{"formula": "orthorhombic Al₂GaRu₂Pt", "sg": "Cmmm, orthorhombic", "case": "(100) surface, 6.4 Å slab", "xc": "PBE", "total DOS at the Fermi energy [states/eV per atom]": 0.678}
{"formula": "tetragonal Ga₂CdGeN₄", "sg": "I4̄, tetragonal", "case": "neutral vacant Ga site (site 1 of 2), simulation box of 32 atoms", "xc": "PBEsol", "largest atomic spin magnetic moment [μB]": 0.189}
{"formula": "orthorhombic TaBiTe₄", "sg": "Pmn2₁, orthorhombic", "xc": "SevenNet-0 (machine-learned potential)", "remark": "doubtful: it relaxed to a cell whose proportions differ from the given one's by over 8%", "volume [Å³ per atom]": 36.3}
{"formula": "GaBP2", "sg": "P3m1", "case": "(11-20) surface, 3.5 Å film", "xc": "PBE+D4", "ionisation energy [eV]": 5.67}
{"formula": "LiI", "sg": "Fm-3m", "case": "(110) surface, 4.3 Å film", "xc": "PET-OMAD-S (machine-learned potential)", "specific surface energy [J/m²]": 0.16}
{"formula": "cubic Co₄NbTi", "sg": "F4̄3m, cubic", "xc": "AM05", "near-Fermi-level density of states (DOS, window half-width ≈ 0.4 eV) [states/eV per atom]": 1.542, "spin polarization P close to the Fermi level [%]": -10.46, "largest atomic spin magnetic moment [μB]": 0.422}
{"formula": "orthorhombic Si₂CN₄", "sg": "Aea2, orthorhombic", "case": "(100) surface, 5.5 Å slab", "xc": "LDA", "ionisation energy [eV]": 6.71}
{"formula": "rhombohedral ordered Cd₀.₅Zn₀.₅S", "sg": "R3m, rhombohedral", "case": "(112̄0) surface, 6.0 Å slab", "xc": "WC", "electron affinity (EA) [eV]": 3.80}
{"formula": "zinc-blende indium antimonide", "sg": "F4̄3m, cubic", "case": "(110) surface, 11.5 Å slab", "measured": "electron affinity = 4.59 eV (single crystal, (110) face, photoelectric threshold minus gap)", "xc": "r2SCAN", "electron affinity (EA) [eV]": 3.90}
{"formula": "hexagonal NiPd", "sg": "P6̄m2, hexagonal", "case": "(112̄0) surface, 9.3 Å slab", "xc": "r2SCAN", "WF [eV]": 4.47}
{"formula": "molybdenum trioxide-II", "case": "N dopant on an O site (2-fold site), with 16.7% nitrogen", "xc": "r2SCAN", "calculated energy of the lowest unoccupied state relative to the highest occupied state [eV]": 0.410}
{"formula": "D022 titanium trialuminide", "measured": "a = 3.84, c = 8.58 Å (D0_22)", "xc": "r2SCAN", "a [angstrom]": 3.823, "c lattice constant [angstrom]": 8.553}
{"formula": "rhombohedral CoTiO₃", "sg": "R3̄, rhombohedral", "xc": "PBE", "remark": "doubtful", "total magnetic moment per atom [Bohr magnetons per atom]": 0.60}
{"formula": "Pt2Ga3", "sg": "P-3m1", "xc": "PBEsol", "near-Fermi-level density of states (DOS, window half-width ≈ 0.4 eV) [states/eV per atom]": 0.221}
{"formula": "Mo2V2SeTe7", "sg": "P3m1", "case": "Fe substituting for Mo (site 1 of 2), 16.7% Fe", "xc": "HSE06", "total spin moment m_s of the cell [μB]": 8.185, "largest atomic spin magnetic moment [μB]": 3.032}
{"formula": "trigonal MoSeTe", "sg": "P3̄m1, trigonal", "xc": "PBE", "remark": "doubtful: it includes the strain energy of another functional's geometry", "E_f [eV/atom]": -0.45}
{"formula": "monoclinic Mo₆C₅", "sg": "C2/m, monoclinic", "case": "B dopant on a C site (site 2 of 3), sublattice concentration 1/15", "xc": "PET-OMAD-S (machine-learned potential)", "substitution energy [eV]": -0.03}
{"formula": "AuGa", "sg": "Pnma", "case": "(100) surface, 15.5 Å film", "xc": "PBE", "near-Fermi-level density of states (DOS, window half-width ≈ 0.2 eV) [states/eV per atom]": 0.335}
{"formula": "orthorhombic Ir₃RuO₈", "sg": "Cmmm, orthorhombic", "case": "neutral vacant O site (site 2 of 3), relative to the pure elements, supercell of 24 atoms", "xc": "SCAN", "remark": "doubtful: it includes the strain energy of another functional's geometry", "formation energy [eV]": 4.13}
{"formula": "β-tin Si", "sg": "I41/amd", "xc": "revPBE", "near-Fermi-level density of states (DOS, window half-width ≈ 0.2 eV) [states/eV per atom]": 0.351, "⟨v_F⟩ [10⁵ m/s]": 12.58}
{"formula": "orthorhombic PbSe (lead selenide)", "sg": "Cmcm, orthorhombic", "measured": "PbSe (halite, Fm-3m): hole mass = 0.34 m_e", "xc": "GLLB-SC", "remark": "doubtful", "m_h* (harmonic average over directions) [m_e]": 0.222}
{"formula": "orthorhombic B₃N₂P", "sg": "Imm2, orthorhombic", "case": "(100) surface, 8.3 Å slab", "xc": "HSE06@PBE", "calculated energy gap [eV]": 2.72}
{"formula": "AlAs (aluminum arsenide)", "case": "(110) thin film, ~14 Å thick, outermost As replaced by N", "xc": "HSE06", "calculated minimum direct band gap [eV]": 0.551}
{"formula": "trigonal FeCrTe₂", "sg": "P3̄m1, trigonal", "xc": "SevenNet-0 (machine-learned potential)", "E_f [eV/atom]": -0.04}
{"formula": "hexagonal MoZrP₂", "sg": "P6̄m2, hexagonal", "case": "(112̄0) surface, 8.2 Å slab", "xc": "PBE", "remark": "doubtful: it includes the strain energy of another functional's geometry", "specific surface energy [J/m²]": 2.09}
{"formula": "In2GaP3", "sg": "Imm2", "case": "(100) surface, 6.0 Å film", "xc": "LDA", "ionisation energy [eV]": 5.41}
{"formula": "beta-germanium nitride", "case": "(0001) surface, 7.7 Å slab", "xc": "PW91", "electron affinity (EA) [eV]": 5.10}
{"formula": "SiS2", "case": "(110) film, about 10 Å thick, with Te for the outermost S", "xc": "r2SCAN", "electron affinity (EA) [eV]": 4.16}
{"formula": "trigonal ordered GaP₀.₅Sb₀.₅", "sg": "P3m1, trigonal", "xc": "r2SCAN", "near-Fermi-level density of states (DOS, window half-width ≈ 0.4 eV) [states/eV per atom]": 0.042}
{"formula": "GeBiSbTe4", "sg": "C2/m", "xc": "LAK", "near-Fermi-level density of states (DOS, window half-width ≈ 0.4 eV) [states/eV per atom]": 0.403}
{"formula": "ordered Sn₀.₅Ge₀.₅S", "case": "nanosheet", "xc": "PBE0@PBE", "electron affinity (EA) [eV]": 3.33}
{"formula": "orthorhombic Mo₂WTa", "sg": "Cmm2, orthorhombic", "case": "(010) surface, 6.8 Å slab", "xc": "PBE", "specific surface energy [J/m²]": 2.92}